Q: What does DD-r2SCAN give for a H interstitial (H_i) in h-boron nitride (P63/mmc, hexagonal) (total spin moment of 1 μB in the 0 charge state and 0 μB in the -1 charge state) (remark: one charge is never the lowest (negative U); such values missed their lab check)?
A: The relaxation energy (charge 0, from the geometry of charge -1) is 0.93 eV, the Huang Rhys factor (charge 0, from the geometry of charge -1) is 16, the effective phonon energy (charge 0, along the 0/-1 configuration coordinate) is 53 meV, the relaxation energy (charge -1, from the geometry of charge 0) is 1.31 eV, the Huang Rhys factor (charge -1, from the geometry of charge 0) is 18 and the effective phonon energy (charge -1, along the 0/-1 configuration coordinate) is 70 meV.

Q: What does r2SCAN+rVV10//rev-vdW-DF2 give for the reaction Al(CH3)2* + CuCl* → Al(CH3)2Cl* + Cu* on Al/Cu-terminated η2-CuAl(001) (axes b < c < a) (remark: the same calculation in rev-vdW-DF2 missed its lab check)?
A: The activation barrier from the separately adsorbed reactants is 0.24 eV.

Task: estimate the LAK on r2SCAN geometries result for an In atom (bonded to 6 O at 2.09 to 2.40 Å) in amorphous In-Ga-Zn-O (In:Ga:Zn = 5:1:6) (defect-free, melt-quenched sample 7) (remark: such values missed their lab check, which had only other elements; a learned potential made the glass).
Answer: quadrupole coupling C_Q of ¹¹⁵In -111 MHz

Task: estimate the HSE06 ΔSCF on r2SCAN+rVV10 geometries result for a surface Ge atom (bonded to 4 Ge, and to W of the adsorbate; 1.9 Å below the adsorbate-free surface's top heavy atom) beside the adsorbed product of the step WF5* → WF4* + F* (earlier: WF6 dissociates at its bond to F) on clean Ge(100)-p(2×2) surface with asymmetric dimers (areal coverage of 0.78 per square nanometer) (remark: its lab check passed, but had no case like this; a 3p hole stands in for the 3d one; the product may have lower forms; less sure, as electrons probably drifted into a level that the hole pulls down).
Answer: core-level Ge 3d5/2 binding energy (from the vacuum level of the adsorbate-free surface, calibrated to one measured line) 33.63 eV and core-level Ge 3d5/2 binding-energy shift (relative to the substrate's own line) -0.19 eV

Q: What does r2SCAN on HSE06 geometries give for a substitutional Li impurity at the Zn site complexed with a substitutional Ag impurity at the Zn site (LiZn–AgZn) in wurtzite zinc monoxide (charge 0, spin 1, about Cs symmetry, nucleus: Zn with 4 O at 1.96 to 1.98 Å, 3.28 Å from the atom with the most spin, mean of 2 alike) (remark: the isotropic part lacks core polarization)?
A: The isotropic ⁶⁷Zn hyperfine coupling a is -6.98 MHz and the axial ⁶⁷Zn hyperfine coupling b (A∥ = a + 2b) is -0.76 MHz.

Task: estimate the rev-vdW-DF2 result for adsorbed Mo atom on the Si-terminated (110) surface of Mo3Si carrying 5.9 preadsorbed Si per nm² (surface cell area 1.35 nm²) (remark: the surface itself rearranges).
Answer: shortest bond from adsorbate Mo to surface Si 2.43 Å and shortest bond from adsorbate Mo to surface Mo 2.49 Å

Q: What does r2SCAN+rVV10 give for a Cl atom (bonded to Si, and to W of the surface; one of 4 alike) of intact adsorbed Si2Cl6 on bare W(110) (coverage 0.88 per nm²) (remark: at best metastable, as a reacted form is lower)?
A: The bond length Cl-Si is 2.07 Å, the bond length Cl-W (to the surface) is 2.78 Å and the height above the adsorbate-free surface's top heavy atom is 2.8 Å.

Task: estimate the DD-PBE0 on HSE06 geometries result for Al on Zr's site next to N on O's site in monoclinic ZrO2 (P21/c) (charge -1, spin 1/2, on the O site with 3 Zr at a mean 2.09 Å, about C1 symmetry) (remark: this charge is never the stable one).
Answer: net spin on all the Al atoms 0.00 electrons, net spin on all the N atoms 0.88 electrons, net spin on all the O atoms 0.13 electrons and net spin on all the Zr atoms 0.00 electrons